Calculated properties

We ran r2SCAN-D4//ωB97X-D3(BJ) on electron attachment to an isolated HfF2(OH) molecule with dissociation into neutral HfF2 and the OH⁻ anion (remark: not checked against measurements; the spin-orbit correction may lower a closed shell slightly too much) and found that its thermochemical threshold energy at 0 K is 4.09 eV. We ran r2SCAN-D4//ωB97X-D3(BJ) on electron-induced heterolytic cleavage of gas-phase RhCl into the Rh cation and the Cl anion (remark: not checked against measurements; an atom's spin-orbit lowering may be too small) and found that its thermochemical threshold energy at 0 K is 7.71 eV. When the gas-phase dissociative electron attachment e⁻ + InCl2Br → InCl2⁻ + Br is calculated with r2SCAN-D4//ωB97X-D3(BJ) (remark: not checked against measurements), the thermochemical threshold energy at 0 K is -0.05 eV. We ran B2GP-PLYP-D3(BJ)//ωB97X-D3(BJ) on the dissociation of an isolated SnOCl2 molecule into SnCl2 and O⁻ upon capture of a free electron (remark: not checked against measurements) and found that its thermochemical threshold energy at 0 K is 0.89 eV. We ran PBE0-D3(BJ)//ωB97X-D3(BJ) on the gas-phase dissociative electron attachment e⁻ + Rh(C2H4) → Rh⁻ + C2H4 (remark: not checked against measurements; an atom's spin-orbit lowering may be too small) and found that its thermochemical threshold energy at 0 K is 0.88 eV. We ran r2SCAN-D4//ωB97X-D3(BJ) on the gas-phase dissociative electron attachment e⁻ + TiCl3(NEt2) → TiCl3 + NEt2⁻ (remark: not checked against measurements) and found that its thermochemical threshold energy at 0 K is 2.58 eV. When the gas-phase ion-pair formation e⁻ + CoMe(CO)2 → Co(CO)2⁺ + CH3⁻ + e⁻ is calculated with PBE0-D3(BJ)//ωB97X-D3(BJ) (remark: not checked against measurements), the thermochemical threshold energy at 0 K is 8.85 eV. We ran PBE0-D3(BJ)//ωB97X-D3(BJ) on the gas-phase dissociative ionization e⁻ + BuPO3H2 → CH2CH2P(O)(OH)2⁺ (rearranged) + C2H5 + 2 e⁻ (parent molecule: butylphosphonic acid) (remark: not checked against measurements) and found that its thermochemical threshold energy at 0 K is 11.19 eV. When the dissociation of an isolated SiFI molecule into SiF and I⁻ upon capture of a free electron is calculated with r2SCAN-D4//ωB97X-D3(BJ) (remark: not checked against measurements), the thermochemical threshold energy at 0 K is 0.13 eV. When the gas-phase dissociative electron attachment e⁻ + MgCl(NHtBu) → MgCl⁻ + NHtBu is calculated with PBE0-D3(BJ)//ωB97X-D3(BJ) (remark: not checked against measurements), the thermochemical threshold energy at 0 K is 1.58 eV. When the gas-phase dissociative electron attachment e⁻ + YEtCl2 → YEtCl⁻ + Cl is calculated with PBE0-D3(BJ)//ωB97X-D3(BJ) (remark: not checked against measurements), the thermochemical threshold energy at 0 K is 4.38 eV. When the gas-phase dissociative ionization e⁻ + SiH2FCl → SiH2Cl⁺ + F + 2 e⁻ is calculated with ωB97M-V//ωB97X-D3(BJ) (remark: not checked against measurements), the thermochemical threshold energy at 0 K is 14.36 eV.